1. HgO2 [Pa-3], under 5 GPa pressure: r2SCAN (remark: without LO-TO splitting) highest zone-center phonon 835 cm-1
2. Ga5InAs6 [P31m]: HSE06 lowest optical phonon at the zone centre (negative if imaginary) 57.37 cm⁻¹
3. BiCoS [Pmn21], (010) plane strained biaxially by +0.75%: r2SCAN lattice constant a 3.715 Å, lattice constant b 4.950 Å, lattice constant c 5.999 Å, density 9.029 g/cm³, mean distance to the nearest neighbour 2.386 Å, shortest distance from Co to its first shell of neighbours 2.291 Å
4. ThMgBr6 [P-31m]: r2SCAN+D3(BJ) density 4.425 g/cm³, mean distance to the nearest neighbour 2.717 Å, lattice constant a 6.750 Å, lattice constant c 6.998 Å, mean distance from Br to its 2 nearest neighbours 2.773 Å